With DFT (PBEsol), we obtain for AlF9Sc2 (P-3m1) ((0001) biaxial strain, ε = -2.4%) an average volume per atom of 14.4 Å3/atom.
With r2SCAN+D3(BJ)-ATM, we obtain for ZrRhPdAl (F-43m) an average volume per atom of 16.0 Å3/atom.